DFT results

CCSD(T)//ωB97X-D3(BJ) predicts that dissociative electron attachment to gas-phase TaCl3(OH) producing TaCl3⁻ and OH (remark: not checked against measurements; a ground state's spin is unsure) has a thermochemical reaction threshold ΔE(0 K) of 3.52 eV.
ωB97M-V//ωB97X-D3(BJ) predicts that the dissociative attachment process e + VO(NH2) → O + V(NH2)⁻ in the gas phase (remark: not checked against measurements) has a thermochemical reaction threshold ΔE(0 K) of 5.54 eV.
PBE0-D3(BJ)//ωB97X-D3(BJ) predicts that the gas-phase dissociative electron attachment e⁻ + MoMe → Mo⁻ + CH3 (remark: not checked against measurements) has a thermochemical reaction threshold ΔE(0 K) of 1.70 eV.
B2GP-PLYP-D3(BJ)//ωB97X-D3(BJ) predicts that CF3CF2CF2CF2CF2CF2⁺ formation from gas-phase C6F14 (e⁻ + C6F14 → CF3CF2CF2CF2CF2CF2⁺ + F + 2e⁻) (parent molecule: perfluorohexane) (remark: this method's mean absolute error is over its lab check's limit) has a thermochemical reaction threshold ΔE(0 K) of 14.14 eV.